Relaxed structures from a DFT study of Be on Ga's site in GaAlSb2 (P-4m2)

They can include metastable forms and reference structures, such as a clean host or a free molecule. Learned potentials proposed many of the starting structures, and made any amorphous part.

A periodic cell (Al12BeGa11Sb24, charge -1), relaxed in r2SCAN+rVV10 with forces of up to 0.16 eV/Å left:
48
Lattice="-4.3383 -8.6766 -6.1288 4.3383 -8.6766 6.1288 -8.6766 4.3383 6.1288" pbc="T T T"
Be -4.336 -8.672 -6.119
Al -2.223 -10.851 -3.106
Al -6.461 -6.508 -3.106
Al -2.224 -6.505 -3.102
Sb -2.16 -13.011 -1.54
Sb -6.508 -8.675 -1.547
Sb -2.177 -8.681 -1.55
Sb -6.528 -4.352 -1.538
Sb -2.166 -4.341 -1.542
Ga 0.001 -13.066 0.028
Ga -4.343 -8.689 -0.005
Ga -0.011 -8.675 -0.006
Ga -8.737 -4.344 -0.04
Ga -4.344 -4.329 -0.014
Ga -0.004 -4.289 0.026
Sb -0.003 -15.327 1.413
Sb -0.002 -2.026 1.408
Sb -4.35 -10.859 1.531
Sb 0.018 -10.854 1.524
Sb -8.686 -6.502 1.518
Sb -4.341 -6.508 1.511
Sb 0.018 -6.5 1.525
Sb -8.688 -2.181 1.518
Sb -4.327 -2.163 1.52
Al -2.116 -2.167 3.026
Al -6.514 -10.896 3.101
Al -2.163 -10.849 3.061
Al 2.176 -10.796 3.106
Al 2.174 -6.554 3.108
Al -6.513 -6.511 3.063
Al -2.164 -6.51 3.06
Al -6.508 -2.16 3.056
Sb -6.509 -8.686 4.597
Sb -2.142 -8.678 4.603
Sb -6.504 -4.334 4.599
Sb -2.162 -4.331 4.588
Sb -6.518 0.009 4.597
Sb -6.664 -13.016 4.703
Sb 2.326 -8.672 4.709
Ga -4.33 -8.678 6.126
Ga 0.065 -8.671 6.104
Ga -4.33 -4.338 6.136
Ga 0.01 -4.348 6.125
Ga -4.338 0.002 6.121
Sb -4.333 -6.511 7.662
Sb -0.004 -6.51 7.662
Sb -4.34 -2.164 7.659
Al -2.168 -6.457 9.23

A periodic cell (Al24BeGa23Sb48, charge -1), relaxed in r2SCAN+rVV10:
96
Lattice="8.6766 0 -12.2576 4.3383 13.0149 -6.1288 8.6766 4.3383 12.2576" pbc="T T T"
Al 10.895 10.853 -15.356
Sb 10.846 8.69 -13.791
Sb 10.848 13.017 -13.794
Sb 15.188 13.017 -13.794
Be 8.674 0.002 -12.254
Ga 8.681 8.67 -12.25
Ga 13.012 8.676 -12.26
Ga 8.689 13.015 -12.258
Ga 13.019 13.014 -12.27
Ga 8.678 4.279 -12.228
Sb 8.674 2.031 -10.827
Sb 8.673 6.486 -10.739
Sb 13.014 6.505 -10.737
Sb 8.665 10.846 -10.725
Sb 13.011 10.848 -10.734
Sb 17.365 15.189 -10.723
Al 6.555 2.167 -9.227
Al 10.794 2.166 -9.229
Al 6.509 6.517 -9.184
Al 10.84 6.506 -9.194
Al 10.841 10.846 -9.191
Al 15.182 10.848 -9.192
Al 6.505 10.896 -9.156
Sb 6.51 4.33 -7.664
Sb 10.838 4.328 -7.666
Sb 6.497 8.694 -7.651
Sb 10.843 8.674 -7.647
Sb 15.185 8.677 -7.648
Sb 6.36 13.015 -7.559
Sb 10.819 13.016 -7.65
Sb 15.177 13.018 -7.649
Ga 8.609 13.016 -6.164
Ga 4.345 4.341 -6.123
Ga 8.676 4.337 -6.133
Ga 13.005 4.332 -6.134
Ga 4.338 8.738 -6.095
Ga 8.666 8.683 -6.127
Ga 13.014 8.668 -6.119
Ga 12.997 13.014 -6.132
Ga 17.356 13.024 -6.126
Sb 4.336 10.989 -4.7
Sb 4.326 2.168 -4.596
Sb 8.676 2.166 -4.607
Sb 4.335 6.527 -4.61
Sb 8.677 6.506 -4.608
Sb 13.023 6.495 -4.597
Sb 13.013 10.845 -4.601
Sb 17.353 10.849 -4.603
Sb 8.656 10.857 -4.609
Sb 13.014 15.185 -4.604
Sb 17.367 15.196 -4.605
Al 6.504 2.167 -3.067
Al 10.846 2.174 -3.065
Al 2.171 6.504 -3.056
Al 6.503 6.511 -3.067
Al 10.846 6.506 -3.066
Al 10.83 10.849 -3.071
Al 15.185 10.84 -3.054
Al 6.455 10.853 -3.1
Al 15.193 15.188 -3.067
Al 2.167 2.121 -3.026
Al 15.185 6.458 -3.028
Sb 2.163 4.327 -1.525
Sb 6.51 4.341 -1.526
Sb 10.869 4.341 -1.519
Sb 6.498 8.689 -1.537
Sb 10.848 8.679 -1.526
Sb 15.192 8.662 -1.524
Sb 10.848 13.017 -1.521
Sb 15.185 13.018 -1.52
Sb 15.324 4.341 -1.429
Ga 4.334 4.328 -0.001
Ga 8.689 4.339 -0.007
Ga 13.076 4.342 -0.031
Ga 8.67 8.683 -0.011
Ga 13.022 8.671 0.001
Ga 8.673 13.023 0.002
Ga 13.016 13.022 0.011
Sb 4.321 2.158 1.522
Sb 8.677 6.512 1.519
Sb 13.027 6.5 1.524
Sb 8.679 10.848 1.525
Sb 13.014 10.844 1.526
Sb 13.014 15.185 1.543
Al 6.495 2.171 3.058
Al 6.507 6.508 3.064
Al 10.853 6.509 3.061
Al 10.847 10.856 3.075
Al 10.848 15.236 3.103
Sb 6.509 4.338 4.608
Sb 10.845 4.341 4.611
Sb 10.847 8.677 4.609
Sb 10.852 13.032 4.61
Ga 8.677 4.338 6.144
Ga 8.678 8.669 6.141
Sb 8.676 6.506 7.672

A periodic cell (Al12BeGa11Sb24, charge -1), relaxed in HSE06:
48
Lattice="-4.3383 -8.6766 -6.1288 4.3383 -8.6766 6.1288 -8.6766 4.3383 6.1288" pbc="T T T"
Be -4.337 -8.674 -6.114
Al -2.221 -10.851 -3.104
Al -6.459 -6.507 -3.105
Al -2.224 -6.506 -3.105
Sb -6.512 -8.677 -1.554
Sb -2.176 -8.68 -1.556
Sb -2.163 -13.013 -1.547
Sb -6.527 -4.351 -1.544
Sb -2.169 -4.343 -1.549
Ga -0.001 -13.064 0.026
Ga -4.345 -8.687 -0.008
Ga -0.012 -8.677 -0.002
Ga -8.739 -4.341 -0.042
Ga -4.345 -4.33 -0.01
Ga -0.006 -4.287 0.024
Sb -0.004 -15.324 1.416
Sb 0.001 -2.028 1.416
Sb -4.35 -10.856 1.535
Sb 0.02 -10.856 1.532
Sb -8.687 -6.5 1.522
Sb -4.338 -6.51 1.52
Sb 0.017 -6.498 1.529
Sb -8.685 -2.184 1.526
Sb -4.328 -2.16 1.524
Al -2.116 -2.167 3.023
Al -6.511 -10.896 3.103
Al -2.163 -10.85 3.058
Al 2.178 -10.795 3.107
Al 2.174 -6.555 3.105
Al -6.513 -6.511 3.06
Al -2.162 -6.51 3.061
Al -6.506 -2.16 3.057
Sb -6.508 -8.685 4.592
Sb -2.145 -8.68 4.596
Sb -6.507 -4.336 4.592
Sb -2.161 -4.329 4.582
Sb -6.517 0.011 4.591
Sb -6.668 -13.018 4.696
Sb 2.327 -8.671 4.703
Ga -4.331 -8.679 6.131
Ga 0.063 -8.669 6.102
Ga 0.009 -4.351 6.129
Ga -4.332 -4.335 6.134
Ga -4.339 0 6.125
Sb -4.334 -6.508 7.666
Sb -0.001 -6.512 7.67
Sb -4.338 -2.166 7.668
Al -2.168 -6.457 9.227

A periodic cell (Al12BeGa11Sb24, net moment 1 μB), relaxed in HSE06:
48
Lattice="-4.3383 -8.6766 -6.1288 4.3383 -8.6766 6.1288 -8.6766 4.3383 6.1288" pbc="T T T"
Al -2.228 -10.848 -3.12
Al -6.465 -6.508 -3.117
Al -2.23 -6.506 -3.123
Sb -6.522 -8.677 -1.551
Sb -2.182 -8.678 -1.556
Sb -2.179 -4.342 -1.55
Sb -2.167 -13.014 -1.548
Sb -6.53 -4.348 -1.545
Ga -8.741 -4.344 -0.06
Ga -0.002 -13.065 0.006
Ga -4.351 -8.688 -0.022
Ga -0.016 -8.678 -0.02
Ga -4.351 -4.33 -0.023
Ga -0.014 -4.288 0.004
Sb -0.013 -15.328 1.413
Sb -0.008 -2.025 1.412
Sb -4.357 -10.857 1.532
Sb 0.014 -10.858 1.526
Sb -8.694 -6.499 1.523
Sb -4.343 -6.511 1.517
Sb 0.009 -6.497 1.524
Sb -8.69 -2.187 1.523
Sb -4.335 -2.159 1.523
Al -2.168 -10.847 3.042
Al -6.518 -6.513 3.045
Al -2.167 -6.51 3.047
Al -6.512 -2.162 3.044
Al -2.124 -2.165 3.01
Al -6.516 -10.901 3.089
Al 2.172 -10.793 3.088
Al 2.167 -6.555 3.087
Sb -6.509 -8.688 4.591
Sb -2.149 -8.68 4.597
Sb -6.512 -4.339 4.591
Sb -2.164 -4.329 4.581
Sb -6.524 0.011 4.591
Sb -6.675 -13.022 4.701
Sb 2.321 -8.673 4.702
Ga -4.332 -8.681 6.116
Ga 0.06 -8.668 6.088
Ga 0.007 -4.351 6.113
Ga -4.334 -4.335 6.117
Ga -4.348 0 6.114
Sb -4.339 -6.508 7.662
Sb -0.006 -6.512 7.669
Sb -4.343 -2.169 7.667
Al -2.174 -6.456 9.211
Be -4.34 -4.336 12.251

A periodic cell (Al12BeGa11Sb24, charge -1), relaxed in DD-RSH-CAM:
48
Lattice="-4.3383 -8.6766 -6.1288 4.3383 -8.6766 6.1288 -8.6766 4.3383 6.1288" pbc="T T T"
Be -4.336 -8.674 -6.115
Al -2.221 -10.851 -3.105
Al -6.459 -6.507 -3.105
Al -2.224 -6.506 -3.105
Sb -2.163 -13.013 -1.555
Sb -6.511 -8.677 -1.562
Sb -2.176 -8.68 -1.565
Sb -6.527 -4.351 -1.553
Sb -2.169 -4.343 -1.558
Ga 0 -13.064 0.026
Ga -4.345 -8.687 -0.007
Ga -0.012 -8.677 -0.002
Ga -8.738 -4.342 -0.041
Ga -4.345 -4.331 -0.01
Ga -0.006 -4.287 0.024
Sb -0.004 -15.324 1.425
Sb 0.001 -2.028 1.425
Sb -4.351 -10.856 1.544
Sb 0.02 -10.856 1.541
Sb -8.687 -6.5 1.531
Sb -4.339 -6.51 1.528
Sb 0.017 -6.498 1.538
Sb -8.686 -2.184 1.535
Sb -4.328 -2.16 1.532
Al -2.116 -2.167 3.023
Al -6.512 -10.896 3.103
Al -2.164 -10.85 3.059
Al 2.178 -10.795 3.107
Al 2.174 -6.555 3.105
Al -6.513 -6.511 3.06
Al -2.162 -6.51 3.061
Al -6.506 -2.16 3.057
Sb -6.508 -8.685 4.583
Sb -2.145 -8.68 4.588
Sb -6.507 -4.335 4.583
Sb -2.161 -4.329 4.574
Sb -6.516 0.01 4.582
Sb -6.667 -13.018 4.687
Sb 2.327 -8.671 4.695
Ga -4.331 -8.679 6.13
Ga 0.064 -8.669 6.102
Ga 0.009 -4.351 6.128
Ga -4.332 -4.335 6.134
Ga -4.339 0 6.125
Sb -4.334 -6.509 7.675
Sb -0.002 -6.512 7.679
Sb -4.338 -2.166 7.676
Al -2.168 -6.457 9.227

A periodic cell (Al12BeGa11Sb24, net moment 1 μB), relaxed in DD-RSH-CAM:
48
Lattice="-4.3383 -8.6766 -6.1288 4.3383 -8.6766 6.1288 -8.6766 4.3383 6.1288" pbc="T T T"
Al -2.228 -10.848 -3.12
Al -6.465 -6.508 -3.117
Al -2.23 -6.506 -3.123
Sb -2.167 -13.013 -1.557
Sb -6.521 -8.677 -1.56
Sb -2.182 -8.678 -1.564
Sb -6.53 -4.348 -1.554
Sb -2.179 -4.342 -1.559
Ga -8.741 -4.344 -0.06
Ga -0.002 -13.065 0.006
Ga -4.351 -8.688 -0.021
Ga -0.015 -8.677 -0.02
Ga -4.351 -4.33 -0.024
Ga -0.014 -4.288 0.004
Sb -0.013 -15.329 1.422
Sb -0.008 -2.025 1.42
Sb -4.357 -10.857 1.541
Sb 0.014 -10.858 1.535
Sb -8.695 -6.5 1.531
Sb -4.343 -6.511 1.526
Sb 0.009 -6.497 1.533
Sb -8.69 -2.186 1.532
Sb -4.335 -2.159 1.532
Al -2.168 -10.847 3.042
Al -6.518 -6.513 3.045
Al -2.167 -6.51 3.047
Al -6.513 -2.162 3.044
Al -2.124 -2.164 3.01
Al -6.516 -10.901 3.089
Al 2.172 -10.793 3.088
Al 2.167 -6.555 3.087
Sb -6.509 -8.688 4.582
Sb -2.148 -8.68 4.589
Sb -6.512 -4.339 4.582
Sb -2.164 -4.329 4.572
Sb -6.524 0.011 4.583
Sb -6.674 -13.021 4.692
Sb 2.321 -8.673 4.693
Ga -4.331 -8.681 6.116
Ga 0.061 -8.668 6.088
Ga 0.007 -4.351 6.113
Ga -4.334 -4.335 6.117
Ga -4.347 0.001 6.114
Sb -4.34 -6.508 7.671
Sb -0.007 -6.512 7.678
Sb -4.343 -2.169 7.676
Al -2.174 -6.456 9.211
Be -4.34 -4.336 12.251
